Calculated properties

HSEsol run on HgLi2S2 in P-4m2, No. 115 finished: calculated bandgap energy = 2.0 eV
DFT-r2SCAN run on AlIrMn2 in Pm, No. 6 finished: volume = 14 A^3/atom